| crystal | case | theory | shortest Al-W distance from the solute [Å] | Bader charge of the Al solute [e] | Voronoi volume of the Al solute [Å³] |
|---|---|---|---|---|---|
| Al-doped Σ3 (112)[1-10] symmetric tilt grain boundary in bcc W | energetically preferred site, 0.74 nm² of boundary area per solute atom | r2SCAN | 2.71 | 1.54 | 16.3 |